Calculated properties

We ran PBE0-D3(BJ)/SMD//B3LYP-D4 with no outer waters on the aqueous conversion of [CdF(H2O)5]⁺ (octahedral, singlet) to [CdF(H2O)6]⁺ (pentagonal bipyramidal, singlet) (balanced by liquid water) (remark: not checked against measurements) and found that its standard Gibbs energy change (ΔG°, 25 °C) is 22.9 kJ mol⁻¹. When the aqueous conversion of [ZnF(OH)(H2O)3] (trigonal bipyramidal, singlet) to [ZnF(OH)(H2O)4] (octahedral, singlet) (balanced by liquid water) is calculated with ωB97M-V/SMD//B3LYP-D4 with 12 explicit outer waters and a learned potential's vibrations (remark: not checked against measurements; unsure by about 10 kJ/mol), the standard Gibbs energy change (ΔG°, 25 °C) is 2.0 kJ mol⁻¹. We ran LC-ωPBE-D3(BJ)/SMD//B3LYP-D4 with no outer waters on the aqueous conversion of [B(C6H5O2)(OH)2] (trigonal planar, singlet, ligand bound by 1 phenolic O, protonated at phenolic O) to [B(C6H4O2)(OH)] (trigonal planar, singlet, ligand bound by 2 phenolic O) (balanced by liquid water; ligand, in any protonation state: catecholate) (remark: not checked against measurements) and found that its standard Gibbs energy change (ΔG°, 25 °C) is -6.7 kJ mol⁻¹. When the aqueous conversion of [MoO2(C6H5O)(OH)(H2O)2] (distorted octahedral, singlet, ligand bound by 1 phenolic O) to [MoO2(C6H5O)(OH)] (tetrahedral, singlet, ligand bound by 1 phenolic O) (balanced by liquid water; ligand, in any protonation state: phenolate) is calculated with PBE0-D3(BJ)/SMD//B3LYP-D4 with no outer waters (remark: not checked against measurements), the standard Gibbs energy change (ΔG°, 25 °C) is -12.6 kJ mol⁻¹. We ran ωB97M-V/SMD//B3LYP-D4 with no outer waters on the aqueous conversion of [W(OH)4(H2O)2] (distorted octahedral, triplet) to [WO(OH)2(H2O)3] (octahedral, singlet) (balanced by liquid water) (remark: not checked against measurements) and found that its standard Gibbs energy change (ΔG°, 25 °C) is 39.2 kJ mol⁻¹. When the aqueous conversion of [Hf(C3H4O3)(OH)2(H2O)3] (pentagonal bipyramidal, singlet, ligand bound by 1 alcohol O and 1 carboxyl O) to [Hf(C3H5O3)(OH)3(H2O)] (octahedral, singlet, ligand bound by 1 alcohol OH and 1 carboxyl O, protonated at coordinated alcohol O) (balanced by liquid water; ligand, in any protonation state: L-lactate) is calculated with LC-ωPBE-D3(BJ)/SMD//B3LYP-D4 with no outer waters (remark: not checked against measurements), the standard Gibbs energy change (ΔG°, 25 °C) is -22.1 kJ mol⁻¹. When the aqueous conversion of [Co(NH3)2(H2O)4]²⁺ (octahedral, quartet) to [Co(NH3)2(H2O)3]²⁺ (trigonal bipyramidal, quartet) (balanced by liquid water) is calculated with r2SCAN-D4/SMD//B3LYP-D4 with no outer waters (remark: not checked against measurements), the standard Gibbs energy change (ΔG°, 25 °C) is 9.9 kJ mol⁻¹. When the aqueous conversion of [Mo(OH)5(H2O)]⁻ (distorted octahedral, triplet) to [MoO(OH)3(H2O)]⁻ (trigonal bipyramidal, singlet) (balanced by liquid water) is calculated with ωB97M-V/SMD//B3LYP-D4 with no outer waters (remark: not checked against measurements), the standard Gibbs energy change (ΔG°, 25 °C) is 4.9 kJ mol⁻¹.